Formula & Symmetry & System & experimental value & Functional & Remark & Result \\
\hline
monoclinic ZrSe$_{2}$Br$_{2}$ & #12 & sulfur-for-bromine substitution (SBr), substituted fraction x = 1/12 & - & RS-DDH & doubtful & calculated max. energy gap near E$_{F}$ 1.238 eV; calculated energy of the lowest unoccupied state relative to the highest occupied state 1.238 eV \\
tetragonal SrPdNiSb$_{2}$(100) surface & #129 & 9.0 Å thin film & - & PBEsol & - & work function Φ 3.93 eV \\
trigonal Ga$_{3}$AlN$_{4}$ & #156 & carbon-for-nitrogen substitution (CN) (site 8 of 8), C doping level: 12.5% & Al0.25Ga0.75N (alloy, amorphous): optical gap 4.1 eV (film, from transmission cutoff near 300 nm, UV-visible transmission) & PBEsol0 & - & calculated max. energy gap near E$_{F}$ 1.777 eV; calculated energy of the lowest unoccupied state relative to the highest occupied state 0.000 eV \\
CaFeNiSi2 & I-4m2 & - & - & PBEsol & - & mean density of states in a window of roughly ±0.2 eV centred on E$_{F}$ 0.489 states/eV per atom; Hill-averaged shear modulus G$_{H}$ 82.63 GPa; aggregate Young's modulus Y (VRH) 202.3 GPa; c$_{11}$ 226.5 GPa; c$_{12}$ 80.48 GPa; c$_{13}$ 75.17 GPa \\
tetragonal NiAu$_{3}$(110) surface & #123 & 4.1 Å thin film & - & PBEsol & - & mean density of states in a window of roughly ±0.2 eV centred on E$_{F}$ 1.194 states/eV per atom; spin polarization around the Fermi energy -63.76 %; maximum local spin moment 0.473 Bohr magnetons \\
monoclinic Ta$_{2}$Nb$_{2}$RuCo$_{7}$ & #12 & gold-for-cobalt substitution (AuCo) (site 3 of 4), substituted fraction x = 1/21 & - & r2SCAN & - & mean density of states in a window of roughly ±0.4 eV centred on E$_{F}$ 1.359 states/eV per atom \\
Ba2MgPd4In3 & P-4m2 & - & - & BEEF-vdW & - & mean density of states in a window of roughly ±0.4 eV centred on E$_{F}$ 0.533 states/eV per atom \\
hexagonal Hf$_{3}$Zr$_{3}$GaSb$_{2}$ & #189 & - & - & HSE06 & - & mean density of states in a window of roughly ±0.4 eV centred on E$_{F}$ 0.298 states/eV per atom \\
MgCd2S3 & Immm & (010) surface, 10.7 Å film & - & HSE06 & - & EA 3.86 eV \\
CsCl-type LiPb & - & nickel-for-lithium substitution (NiLi), Ni doping level: 25% & - & rMGGAC & - & mean density of states in a window of roughly ±0.4 eV centred on E$_{F}$ 0.410 states/eV per atom \\
TaW3S7Se & Pm & neutral Se-on-S antisite (site 2 of 7), 24-atom cell & - & rVV10 & - & mean density of states in a window of roughly ±0.4 eV centred on E$_{F}$ 0.303 states/eV per atom \\
Cs2GeCl5Br & I4mm & (100) surface, 3.7 Å film & - & LDA & - & ionization potential (IP) 6.47 eV \\
wurtzite-stannite MgCu$_{2}$SiS$_{4}$ & - & molybdenum-for-silicon substitution (MoSi), substituted fraction x = 1/4 & - & PBEsol & - & total spin magnetic moment of the cell 2 Bohr magnetons \\
triclinic AgNiSO$_{4}$F & #2 & neutral vacant fluorine site (VF), 32 atoms per supercell & - & r2SCAN & - & maximum local spin moment 1.722 Bohr magnetons \\
orthorhombic RbLiBr$_{2}$(100) surface & #71 & 8.5 Å thin film & - & r²SCAN+D3(BJ) & - & specific surface energy 0.33 J/m² \\
Ta2RhAl3 & P63/mmc & V substituting for Ta, 1 in 12 & - & HSE06 & - & ΔE$_{sub}$ 0.76 eV \\
monoclinic Au$_{4}$In & #12 & neutral vacant gold site (VAu), 30 atoms per supercell & - & r2SCAN & - & mean density of states in a window of roughly ±0.4 eV centred on E$_{F}$ 0.292 states/eV per atom \\
β-Nb$_{2}$C(10$\bar{1}$0) surface & - & 20.2 Å thin film & - & PBEsol & - & specific surface energy 3.29 J/m² \\
triclinic CdMg$_{3}$ZnO$_{5}$ & #1 & - & - & r2SCAN & - & average distance between Mg and its 4 nearest neighbours 1.970 Å \\
Co3NiSi2 & Pmn21 & neutral Si vacancy (next to 8 Co and 2 Ni), 24-atom cell & - & r2SCAN & - & mean density of states in a window of roughly ±0.4 eV centred on E$_{F}$ 0.580 states/eV per atom; spin polarization around the Fermi energy -40.04 %; total spin magnetic moment of the cell 13.53 Bohr magnetons; maximum local spin moment 1.445 Bohr magnetons \\
trigonal Fe$_{2}$Mn & #164 & - & - & MEAM (force field) & - & incompressibility 147 GPa \\
HfAu2Zn & - & (110) film, about 9 Å thick & - & PBEsol & - & a-axis lattice constant 4.594 Å; unit-cell edge length b 6.498 Å; average nearest-neighbor distance 2.761 Å; thickness d from the bottommost to the topmost atom 7.244 Å \\
orthorhombic La$_{2}$Cu$_{3}$AuAs$_{4}$ & #21 & - & - & SG4 & - & mean density of states in a window of roughly ±0.4 eV centred on E$_{F}$ 0.243 states/eV per atom \\
monoclinic TaW$_{3}$S$_{5}$Te$_{3}$ & #6 & - & - & r²SCAN+rVV10 & - & mean density of states in a window of roughly ±0.4 eV centred on E$_{F}$ 0.367 states/eV per atom \\